Simulation summary

| Compound | Space group | Case | Method | Remark | Result |
|---|---|---|---|---|---|
| ZnCdSn<sub>2</sub>O<sub>6</sub> | R3 | - | PBEsol | - | directionally averaged hole effective mass (harmonic mean) 2.550 mₑ; polycrystalline shear modulus in the Voigt-Reuss-Hill approximation 44.89 GPa; E<sub>VRH</sub> 122.3 GPa; highest Γ-point phonon frequency of the simulation cell 600.6 cm-1; mixing enthalpy with respect to R-3 CdSnO<sub>3</sub> and R-3 ZnSnO<sub>3</sub> 8.909 meV per atom; Poisson's ratio from the Hill-averaged bulk and shear moduli 0.362 |
| GaAlPSb | R3m | - | PET-OMat-S (machine-learned potential) | - | bulk modulus 56 GPa |
| calcium nitride chloride | R-3m | O<sub>N</sub>, 1-in-7 replacement | PBE | doubtful: it includes the strain energy of another functional's geometry | ΔE<sub>sub</sub> -2.16 eV |
| Tl4V2O7 | P-3m1 | (10-10) surface, 5.3 Å film | PBE | - | surface energy σ 0.18 J/m² |